HSE06 hybrid DFT predicts that P substituting for Si near the interface between Si4O5N2 and Si(001) (1.6 Å into the amorphous Si4O5N2 from interface 2, at a site bonded to 1 N + 3 O) (remark: one site in one model; shallow levels aren't counted) has a stable charge across the gap of Si of 1 e.
HSE06 hybrid DFT predicts that a Si dangling bond (backed by three Si) with added NH2 near the interface of nitrided SiO2 on Si(001) (1.4 Å into the Si from interface 1) (remark: one site in one model; shallow levels aren't counted; a lower structure may be missing; its depth differs with its charge) has a stable charge across the gap of Si of 0.00 e.
HISS gives the O interstitial near the interfaces of a Hf0.5Zr0.5O2/SiO2/Si(001) gate stack (0.9 Å into the amorphous SiO2 from interface 1, the upper (001) face of Si against SiO2, bonded to 2 Si at charge +1, bonded to 2 Si at charge -2) (remark: one site in one model; shallow levels aren't counted; the defect moves or rebonds away from this site; its depth differs with its charge) a stable charge across the gap of Si of -2 e.
HISS predicts that Si-site P complexed with H in the vicinity of the Si(001)–HfO2 interface (3.1 Å into the Si from interface 1, the upper (001) face of Si against HfO2) (remark: one site in one model; shallow levels aren't counted; its depth differs with its charge) has a stable charge across the gap of Si of 2 e.